1. the reaction SiI4* → SiI3* + I* on Si-terminated TaSi2(10-12): harmonic transition-state theory on r2SCAN+rVV10//rev-vdW-DF2 (remark: the same calculation in rev-vdW-DF2 missed its lab check on barriers; it probably has a faster way to split) log10 of the forward rate constant in s⁻¹ (200 °C) 11.5, log10 of the forward rate constant in s⁻¹ (300 °C) 11.7, log10 of the forward rate constant in s⁻¹ (400 °C) 11.8, log10 of the reaction probability per collision from the gas (300 °C) 0.0